Simulation summary

compound, space group, case, functional, static dielectric constant κ
tin niobate (SnNb2O6), #15, "(001) biaxial strain, ε = -4.5%", r2SCAN, 69